Simulation summary

PtSi2Y2 (P4/mbm, tetragonal) by r2SCAN -> energy of formation -1.08 eV/atom
C13H11CuNO4 (Cc, monoclinic) by r2SCAN+rVV10 -> electrons per atom (filled shells, N 2p) 3.5, band centre from the valence band top (filled shells, N 2p) -5.07 eV, electrons per atom (filled shells, H 1s) 0.6, band centre from the valence band top (filled shells, H 1s) -6.53 eV, electrons per atom (filled shells, Cu 3d) 9.2, band centre from the valence band top (filled shells, Cu 3d) -2.23 eV
N8Sc3Ta3Ti (R-3m, rhombohedral) by r2SCAN -> wavelength (dip in reflectance) 540 nm, reflectance (dip in reflectance) 17 %
B2 ZrCo (Pm-3m) by r2SCAN -> permittivity at 633 nm (ε1) 8.5, permittivity at 633 nm (ε2) 16
Br3H2IPu2 (P3m1, trigonal) by r2SCAN+rVV10 -> largest spin moment within a sphere 4.35 μB
MgMnO2 (P21/m) by r2SCAN+U -> nearest neighbours (Mg–O) 2.11 Å, nearest neighbours (Mn–O) 2.19 Å
Nb3Pd2 (I4/mmm, tetragonal) by r2SCAN -> field gradient Vzz (Pd) -1.11 ×10²¹ V/m², field gradient's asymmetry (Pd) 0.00, quadrupole coupling size (Pd) 17.6 MHz, highest NQR line (Pd) 5.29 MHz
Al2CaIn2Ir (Pmma, orthorhombic) by r2SCAN -> unscreened plasma energy of free electrons 3.67 eV, least unscreened plasma energy over polarisations 2.97 eV, lowest plasmon 13.82 eV, sunlight absorbed by an opaque piece 47 %, daylight through a 10 nm film 15 %, width of hyperbolic range 0.00 eV
Ti2Pt2Au (P4/mbm) by r2SCAN -> states at Fermi level with spin-orbit coupling 0.69 per eV per atom
CNi3Zn (Pm-3m, cubic) by r2SCAN -> volume 10.4 Å³/atom
Sc6PtAs2Se3 (C2/m) by r2SCAN -> elastic constant (C46) -9.2 GPa
CoGe3V12 (Pmmm, orthorhombic) by r2SCAN -> electrons per atom (filled shells, V 3d) 4.0, band centre from the Fermi level (filled shells, V 3d) -1.65 eV, electrons per atom (filled shells, Co 3d) 7.8, band centre from the Fermi level (filled shells, Co 3d) -2.39 eV, electrons per atom (filled shells, Ge 4s) 1.3, band centre from the Fermi level (filled shells, Ge 4s) -9.76 eV